* hydroxylated m-HfO2(-111) with terminal and bridging OH coverages of 2.3 and 2.3 nm⁻², F atom (bonded to Hf of the surface; accepting an H bond from O; one of 2 alike) of reacted F2 (split into 2 × F (on Hf)), surface coverage 0.76 nm⁻²: PBEsol ΔSCF on r2SCAN+rVV10 geometries (remark: its lab check passed, but had no case like this; other products may be lower) core-level F 1s binding energy (from the vacuum level of the adsorbate-free surface, calibrated to one measured line) 689.25 eV
* bare (100)-oriented silicon surface with asymmetric dimers in a primitive (2×2) pattern, F atom (bonded to C; one of 3 alike) of intact adsorbed CF3COOH, surface coverage 0.85 nm⁻²: PBEsol ΔSCF on r2SCAN+rVV10 geometries (remark: at best metastable, as a reacted form is lower) core-level F 1s binding energy (from the vacuum level of the adsorbate-free surface, calibrated to one measured line) 692.70 eV